Ga3AlSb4 in Amm2, orthorhombic, +1.2% uniaxial deformation along [001]
functional: LDA
volume: 28 Å³ per atom

CaRu2GeAs in I4mm
functional: HSE06
volume: 18 Å³ per atom